formula & case & functional & remark & result \\
\hline
ZnO:Pb (P6₃mc) with [Pb] = 5.9×10²⁰ cm⁻³ (1.39% of Zn sites) & neutral dopants in a periodic supercell, undoped r2SCAN lattice parameters, without SOC & r2SCAN & not checked against measurements & computed mean energy of the impurity band in the gap (above the valence band edge) 0.55 eV; computed bottom of the impurity band in the gap (above the valence band edge) 0.37 eV; computed top of the impurity band in the gap (above the valence band edge) 0.58 eV; filling of the impurity band in the gap 100 %; share on Pb of the impurity band in the gap 22 %; share on Pb's neighbors of the impurity band in the gap 55 % \\
arsenic-doped R3m InGaZnO4 with a dopant concentration of 1.4×10²¹ cm⁻³ (11.1% of the gallium sites) & crystalline, Ga and Zn in distinct layers, ordered neutral dopants, lattice constants fixed at pristine r2SCAN values, dopant site symmetry m, SOC neglected & r2SCAN & not checked against measurements; another form is close in energy, and other methods may prefer it & computed mean energy of the impurity band in the gap (above the valence band edge) 1.18 eV; computed bottom of the impurity band in the gap (above the valence band edge) 0.78 eV; computed top of the impurity band in the gap (above the valence band edge) 1.28 eV; filling of the impurity band in the gap 100 %; share on As of the impurity band in the gap 23 %; share on As's neighbors of the impurity band in the gap 54 % \\
O-doped GaSb (F-43m, 6.25% of Sb sites substituted, 1.1×10²¹ cm⁻³) & periodic charge-neutral dopants, lattice of the undoped crystal from vdW-corrected r2SCAN (rVV10), site point group 3m, no spin-orbit coupling & LAK on r2SCAN geometries & not checked against measurements; another form is close in energy, and other methods may prefer it; its carriers are neither clearly free nor bound & computed mean energy of the impurity band in the gap (above the valence band edge) 0.65 eV; computed bottom of the impurity band in the gap (above the valence band edge) 0.00 eV; computed top of the impurity band in the gap (above the valence band edge) 0.87 eV; filling of the impurity band in the gap 50 %; share on O of the impurity band in the gap 5 %; share on O's neighbors of the impurity band in the gap 29 % \\
rutile GeO2 (P42/mnm) with Ti/(Ti+Ge) = 4.17% (1.5×10²¹ cm⁻³) & neutral dopants in a periodic supercell, undoped r2SCAN lattice parameters, without SOC & LAK on r2SCAN geometries & not checked against measurements & computed mean energy of the impurity band in the gap (above the valence band edge) 2.90 eV; computed bottom of the impurity band in the gap (above the valence band edge) 2.89 eV; computed top of the impurity band in the gap (above the valence band edge) 2.91 eV; filling of the impurity band in the gap 0.0 %; share on Ti of the impurity band in the gap 86 %; share on Ti's neighbors of the impurity band in the gap 2 % \\